Simulation summary

Task: estimate the harmonic transition-state theory on r²SCAN+rVV10//rev-vdW-DF2 result for the reaction between adsorbed CH and one oxygen adatom giving adsorbed OH and a carbon adatom on the (0001) face of cobalt (remark: the same calculation in rev-vdW-DF2 missed its lab check on barriers).
Answer: log10 of the forward rate coefficient in s⁻¹ per surface site at 200 °C, for unit coverages of the reactants -2.8, log10 of the forward rate coefficient in s⁻¹ per surface site at 300 °C, for unit coverages of the reactants 0.0, log10 of the forward rate coefficient in s⁻¹ per surface site at 400 °C, for unit coverages of the reactants 2.0 and base-10 logarithm of the per-site reverse rate constant in s⁻¹ at 300 °C and unit coverages 4.5

Task: estimate the harmonic transition-state theory on RPBE//rev-vdW-DF2 result for the reaction CCHCHCHCHC* → 2 CHCHC* on Si-terminated Mo3Si(110).
Answer: lg(k_fwd/s⁻¹) at 200 °C 2.6, lg(k_fwd/s⁻¹) at 300 °C 4.5, lg(k_fwd/s⁻¹) at 400 °C 5.8 and base-10 logarithm of the per-site reverse rate constant in s⁻¹ at 300 °C and unit coverages -2.3